Calculated properties

Formula & Symmetry & Functional & Result & measured \\
\hline
Os$_{2}$CaSi$_{2}$ & #139 & r2SCAN & D$_{calc}$ 9.33 g/cc; energy above the convex hull of competing phases -55 meV atom⁻¹; cohesion energy 6.12 eV/atom; density of states at the Fermi energy 0.43 per eV per atom & - \\
Al$_{2}$ReMo$_{2}$Si$_{4}$ & #21 & PBEsol & D$_{calc}$ 7.42 g/cc; density of states at the Fermi energy 0.27 per eV per atom & - \\
ScCO$_{3}$(OH) & #2 & r2SCAN+D4 & D$_{calc}$ 2.19 g/cc; energy above the convex hull of competing phases 55 meV atom⁻¹ & - \\
NbScCa$_{2}$O$_{6}$ & #146 & LDA & D$_{calc}$ 4.36 g/cc & - \\
CH$_{3}$NH$_{3}$F & #160 & r2SCAN+rVV10 & D$_{calc}$ 1.16 g/cc; energy above the convex hull of competing phases 68 meV atom⁻¹; cohesion energy 3.69 eV/atom & - \\
Cu$_{2}$RbBr$_{3}$ & #63 & r2SCAN+rVV10 & D$_{calc}$ 4.62 g/cc; energy above the convex hull of competing phases 5 meV atom⁻¹; cohesion energy 3.15 eV/atom & - \\
TcZr$_{2}$Sc & #225 & r2SCAN & D$_{calc}$ 6.81 g/cc; energy above the convex hull of competing phases 150 meV atom⁻¹; cohesion energy 5.50 eV/atom; density of states at the Fermi energy 1.35 per eV per atom & - \\
Mo$_{4}$Zn$_{3}$Li$_{2}$N$_{8}$ & #166 & PBEsol & D$_{calc}$ 7.35 g/cc & - \\
Cr$_{2}$NiSe$_{2}$S$_{2}$ & #12 & r2SCAN+rVV10 & D$_{calc}$ 5.30 g/cc; energy above the convex hull of competing phases 18 meV atom⁻¹; cohesion energy 4.21 eV/atom & - \\
CuPdMgLa$_{5}$ & #38 & r2SCAN & D$_{calc}$ 6.25 g/cc; energy above the convex hull of competing phases 52 meV atom⁻¹; cohesion energy 3.92 eV/atom; density of states at the Fermi energy 1.08 per eV per atom & - \\
Ca2TlGe2 & P4/mbm & r2SCAN & D$_{calc}$ 5.63 g/cc; cohesion energy 3.35 eV/atom; density of states at the Fermi energy 0.441 per eV per atom & - \\
Cs$_{2}$GeI$_{2}$Cl$_{2}$ & #42 & r2SCAN+rVV10 & D$_{calc}$ 3.99 g/cc; energy above the convex hull of competing phases -14 meV atom⁻¹; cohesion energy 3.10 eV/atom & - \\
ordered AgCd$_{0.5}$Zn$_{0.5}$ & #225 & r2SCAN & D$_{calc}$ 9.50 g/cc; energy above the convex hull of competing phases 42 meV atom⁻¹; cohesion energy 2.09 eV/atom; density of states at the Fermi energy 0.25 per eV per atom & - \\
BiDy$_{3}$Ge$_{3}$S$_{12}$ & #1 & r2SCAN & D$_{calc}$ 5.16 g/cc; energy above the convex hull of competing phases 22 meV atom⁻¹ & - \\
Li2CaSi3 & P2/c & r2SCAN & D$_{calc}$ 2.18 g/cc; energy above the convex hull of competing phases 70 meV atom⁻¹; cohesion energy 3.51 eV/atom; density of states at the Fermi energy 0.15 per eV per atom & - \\
CuS & #166 & r2SCAN+rVV10 & D$_{calc}$ 4.64 g/cc; cohesion energy 3.69 eV/atom; density of states at the Fermi energy 0.294 per eV per atom & CuS (P63/mmc): cohesive energy 670.2 kJ/mol (298 K); CuS (covellite, P63/mmc): density 4.7 g/cm³ (specific gravity) \\